Calculated properties

- PbCd2SSe2 [No. 119]: GGA-PBE (remark: doubtful) ε∞ (isotropic average) 7.288, direction-averaged n(0) 2.700